According to r2SCAN ΔSCF, an In atom (neighbours O at 2.06, 2.08, 2.08 and 2.09 Å; nearest metal In at 3.16 Å; 2.26 Å from the defect) at an O vacancy (charge +2; the missing O was bonded to 1 In, 1 Ga and 1 Zn; nearest metals Ga at 2.0 Å, Zn at 2.1 Å, In at 2.3 Å, Ga at 2.6 Å and Ga at 3.3 Å) in amorphous InGaZnO4 of low density (5.53 g/cm³) (remark: not checked against measurements; a learned potential made the glass; includes a lasting rearrangement of the glass; without the cell's charged background, about 0.2 eV higher per unit of positive charge) has a ΔE$_B$(In 3d) with respect to the pristine-film In average of 0.76 eV.